Simulation summary

formula  space group  system  functional  density of states within about 0.2 eV of the Fermi level [states/eV per atom]  energy relative to the unstrained cell [meV/atom]  uniaxial stress, positive in tension [GPa]
D019 InTi3  #194  uniaxial strain ∥ [1-100]: -1%  GGA-PBEsol  0.994  0.968  -1.318